IrMoO<sub>5</sub> in No. 38
functional: DFT (LDA)
remark: doubtful: it includes the strain energy of another functional's geometry
energy of formation: -1.67 eV per atom

AlGaSSe<sub>2</sub> in No. 25
functional: optB88-vdW
remark: doubtful: it includes the strain energy of another functional's geometry
energy of formation: -0.80 eV per atom

TiIr<sub>2</sub> in No. 65
functional: DFT (r2SCAN)
energy of formation: -0.86 eV per atom

CaFeF<sub>5</sub> in No. 71
functional: DFT (PBEsol)
remark: doubtful: it relaxed to a cell whose proportions differ from the given one's by over 8%
energy of formation: -2.93 eV per atom

Nb<sub>4</sub>MnRu in No. 59
functional: DFT (r2SCAN)
energy of formation: -0.10 eV per atom

RbNa<sub>2</sub>Au<sub>3</sub>BiSb in No. 160
functional: hybrid DFT (HSE06)
energy of formation: -0.41 eV per atom

SrCaCo4C4 in I422
functional: r²SCAN+rVV10
energy of formation: 0.20 eV per atom

Rb<sub>2</sub>AgYF<sub>6</sub> in No. 225
functional: hybrid DFT (HSE06)
energy of formation: -3.10 eV per atom

PbHfS<sub>3</sub> in No. 221
functional: DFT (r2SCAN)
energy of formation: -1.14 eV per atom

BaPd<sub>4</sub>O<sub>8</sub> in No. 166
functional: DFT (r2SCAN)
energy of formation: -0.84 eV per atom

AgIn<sub>2</sub>Br<sub>7</sub> in No. 166
functional: DFT (PBEsol)
energy of formation: -0.56 eV per atom

TaCoCu<sub>4</sub> in No. 216
functional: SevenNet-l3i5 (machine-learned potential)
energy of formation: 0.07 eV per atom